Calculated properties

HSEsol gives a substitutional Sb impurity at the S site in a sheet of Pt3SSe5 (1-in-4 replacement) (remark: doubtful: the k-mesh, or the interpolation on it, may be too coarse) a calculated ε(lowest unoccupied) − ε(highest occupied) of 0.231 eV.
hybrid DFT (HSE06) predicts that rokühnite (H4FeO2Cl2) has a calculated ε(lowest unoccupied) − ε(highest occupied) of 3.461 eV and a highest spin moment of any atom of 3.684 μB.
DFT (r2SCAN) predicts that In4GaAs5 (Cm) has a calculated ε(lowest unoccupied) − ε(highest occupied) of 0.000 eV.
WC predicts that a substitutional Fe impurity at the Ga site (next to 3 As and 1 P) in Ga6P3As2Sb (P3m1) (Fe doping level: 5.56%) (remark: doubtful: the moment doesn't fit the electron count, so bands are partly filled on this k-mesh) has a calculated ε(lowest unoccupied) − ε(highest occupied) of 0.000 eV.
DFT (PBE) gives Ge2Si7C3 (Cm) a calculated ε(lowest unoccupied) − ε(highest occupied) of 0.000 eV.
DFT (PBEsol) predicts that a substitutional Hf impurity at the Nb site (site 1 of 4) in TaNb2N3 (Cm) (1-in-12 replacement) has a calculated ε(lowest unoccupied) − ε(highest occupied) of 0.000 eV.
mBJ predicts that Pb substituting for Al (next to 3 As and 1 Sb) in InAlAsSb (Pm) (1 in 8) has a calculated ε(lowest unoccupied) − ε(highest occupied) of 0.000 eV.
hybrid DFT (HSE06) predicts that magnesium germanium nitride (P3m1) (-0.5% biaxial strain in the (0001) plane, indexed on the ordered cell) has a calculated ε(lowest unoccupied) − ε(highest occupied) of 1.310 eV.